DFT results

Formula  Symmetry  System  Functional  Remark  Result  expt.
Zn2Ba3P4  C2/m, #12  -  r²SCAN  -  minimum interatomic distance 2.245 Å  -
AlGa6PAs6  R3m, #160  neutral Ga monovacancy (site 6 of 6), 42-atom cell, from the pure elements  r²SCAN  doubtful  defect formation energy 3.74 eV  -
SnAu2Ba2As  P-6m2, #187  -  r²SCAN  -  unit cell dimension a 4.641 Å; cell parameter along the c axis 9.623 Å; ρ 7.976 g/cm^3; mean distance to the closest neighbouring atom 2.954 Å; minimum interatomic distance 2.679 Å  -
Fe2ErSi2  I4/mmm, #139  neutral Er monovacancy, 25-atom cell  GGA-PBEsol  -  density of states N(E) averaged over approximately E_F ± 0.4 eV 1.667 states/eV per atom; spin polarization ratio near the Fermi energy -66.03 %; net spin magnetization integrated over the cell 16.42 μB; maximum local spin moment 2.626 μB  -
SnAgMg  F-43m, #216  -  GGA-PBEsol  -  elastic tensor component C44 29.45 GPa; Voigt-Reuss-Hill Poisson ratio ν_VRH 0.331; longitudinal acoustic velocity (polycrystalline average) 3.943 km s⁻¹; transverse sound velocity v_t of the polycrystalline aggregate 1.981 km s⁻¹; θ_D from the mean sound velocity 234.9 K  -
Sn2Pd4Ca(101) surface  I4/mcm, #140  11.6 Å film  r²SCAN  -  work function Φ 4.10 eV  -
CoP2O7  C2, #5  Cl incorporated on the O sublattice (site 1 of 4), 1 in 21  HSE  -  calculated highest occupied to lowest unoccupied eigenvalue gap 0.464 eV; net spin magnetization integrated over the cell 14 μB; maximum local spin moment 3.329 μB  -
ordered WS1.5Te0.5  C2/m, #12  free-standing 2D crystal, 4 layers  DFT-LDA  -  ionization energy 4.49 eV  -
AlIn5  Cmmm, #65  neutral Al monovacancy, 36-atom cell, Al-rich  HSE  doubtful: it includes the strain energy of another functional's geometry  defect formation energy -0.10 eV  -
GaAlPAs  Pmm2  neutral Ga-on-As antisite, 32-atom cell  r²SCAN  doubtful  net spin magnetization integrated over the cell 0.223 μB; maximum local spin moment 0.049 μB  -
Au4Pt5  I4/mmm, #139  neutral Pt-on-Au antisite, 27-atom cell  MVS  doubtful  density of states N(E) averaged over approximately E_F ± 0.4 eV 0.798 states/eV per atom  -
Pt2AuZn6  C2/m  (010) surface, 7.6 Å film  r2SCAN+SOC  -  work function Φ 4.53 eV  -
AuPd2Si4  R-3m, #166  neutral Pd monovacancy, 28-atom cell, from the pure elements  SevenNet-l3i5 (machine-learned potential)  -  defect formation energy 1.36 eV  -
Fe2CrCSn  P4/mmm, #123  -  MACE-MPA-0 (machine-learned potential)  -  enthalpy of formation 0.04 eV/atom  -
Zn2Ni3Zr  P-3m1, #164  In incorporated on the Zn sublattice (next to 8 Ni), 25% In  DFT-LDA  -  density of states N(E) averaged over approximately E_F ± 0.4 eV 0.627 states/eV per atom  -
NiPd2Sc3  P-3m1, #164  -  SevenNet-0 (machine-learned potential)  -  V/N 17.5 Å³/atom  -
cubic perovskite CdCsCl3  -  neutral Cl monovacancy, 35-atom cell, from the pure elements  MACE-MPA-0 (machine-learned potential)  -  defect formation energy 1.47 eV  -
GaAl2B2N5  Imm2  -  r²SCAN  doubtful  hole conductivity effective mass (directional harmonic mean) 0.683 m_0  -
NaAg3ZrSe4  P-43m  -  GAM  -  mean high-frequency relative permittivity 5.060; n_avg (long-wavelength limit, mean over directions) 2.249; extraordinary minus ordinary refractive index 0.000  -
La6Sb2AsTe3  P-1, #2  neutral Te-on-Sb antisite, 36-atom cell  r²SCAN  -  density of states N(E) averaged over approximately E_F ± 0.4 eV 0.471 states/eV per atom  -
wurtzite ZnO  -  Te incorporated on the Zn sublattice, 12.5% Te  r²SCAN  -  calculated highest occupied to lowest unoccupied eigenvalue gap 0.944 eV  -
Ru2NdGe2(100) surface  I4/mmm, #139  4.2 Å film  GGA-PBEsol  -  work function Φ 4.31 eV  -
Sc2Se3(001) surface  Fddd, #70  17.1 Å film  GGA-PBEsol  -  ionization energy 5.16 eV  -
monoclinic ZnAs2(001) surface  -  7.8 Å film  HSE12  -  calculated band-gap energy 1.62 eV  bulk ZnAs2 (P21/c): band gap = 0.9 eV (298 K)